1. BeCaNaCl5 in C2/c: r2SCAN+rVV10 mean atoms-in-molecules (AIM) basin volume for Na 10.9 Å3, mean atoms-in-molecules (AIM) basin volume for Ca 13.0 Å3, mean atoms-in-molecules (AIM) basin volume for Be 1.8 Å3, mean atoms-in-molecules (AIM) basin volume for Cl 34.2 Å3
2. GaPd5Mg2Si2 in P4/mbm: DFT-r2SCAN g(E_F) 0.31 per eV per atom